Simulation summary

LaSeCl [Pnma] by r2SCAN+rVV10 -> ε_s 17.4
V2HgTeO8 [P-4] by DFT-r2SCAN -> net magnetization 0.00 μB/atom
KCrSnSe4 [Pm] by r2SCAN+rVV10 -> enthalpy of formation -0.87 eV per atom
Sn2P2BrCl [P2_1] by r2SCAN+rVV10 -> enthalpy of formation -0.48 eV per atom